Q: What does r2SCAN+rVV10 give for Nb2NiTe4 (P-3m1, no. 164)?
A: The density is 7.71 g/cc, the E_compound − E_competing phases is 113 meV atom⁻¹, the E_coh per atom is 4.47 eV/atom and the total DOS at the Fermi energy is 0.52 per eV per atom.

Task: estimate the r2SCAN+rVV10 result for CsDyS2 (P63/mmc, no. 194).
Answer: formation enthalpy -2.2 eV/atom